| crystal | case | theory | remark | ΔE_B(Ga 2p3/2) relative to the substrate line [eV] |
|---|---|---|---|---|
| amorphous InGaZnO4 with a surface OH density of 6.9 nm⁻² | surface Ga atom (bonded to 4 O, and to O of the adsorbate; 2.4 Å below the adsorbate-free surface's top heavy atom) beside intact adsorbed HCOOH, coverage 0.86 per nm² | HSE06 ΔSCF on r2SCAN+rVV10 geometries | its lab check passed, but had no case like this; one small patch, and a learned potential made the glass; the surface is metastable, as it has a lower form | 0.67 |